Q: What does HSE06 give for GaGeO3 (P-31m)?
A: The calculated direct gap E_g^dir is 4.00 eV, the mass per unit volume is 5.08 g cm⁻³ and the energy relative to competing phases is 33 meV atom⁻¹.

Task: estimate the HSE06 result for Y3RbO5 (Pnma).
Answer: calculated direct gap E_g^dir 5.25 eV

Task: estimate the HSE06 result for Cu2B2SeS3 (C2).
Answer: calculated direct gap E_g^dir 2.56 eV, mass per unit volume 4.54 g cm⁻³ and energy relative to competing phases 7 meV atom⁻¹

Q: What does HSE06 give for SnInCuSe4 (I-4)?
A: The calculated direct gap E_g^dir is 1.43 eV, the calculated electronic band gap E_g with SOC included is 1.33 eV, the mass per unit volume is 5.30 g cm⁻³ and the energy relative to competing phases is 5 meV atom⁻¹.
In the lab, SnInCuSe4 (tetragonal) shows a band gap of 0.71 eV and a density of 5.7 g/cm³ (experimental).